| compound | symmetry | method | remark | energy of formation [eV per atom] |
|---|---|---|---|---|
| Fe5Ni3B4 | Amm2 | optPBE-vdW | doubtful: it includes the strain energy of another functional's geometry | -0.21 |